| Compound | Space group | Functional | net magnetization [μ_B/atom] |
|---|---|---|---|
| Pd6HfLa | P4/mmm, tetragonal | r²SCAN | 0.00 |
| ZrHfSb | P4/nmm, tetragonal | r²SCAN | 0.00 |
| CdCu2SiSeS3 | Cm, monoclinic | r2SCANh | 0.00 |
| Bi2Si3O9 | P63/m, hexagonal | r2SCANh | 0.00 |
| thortveitite-type Ca2As2O7 | - | r2SCAN+rVV10 | 0.00 |
| K3Ge3N5 | P-1, triclinic | r²SCAN | 0.00 |
| InCu2S3 | Fdd2, orthorhombic | r2SCAN+rVV10 | 0.00 |
| Zn2GeSe4 | I-4, tetragonal | r2SCAN+rVV10 | 0.00 |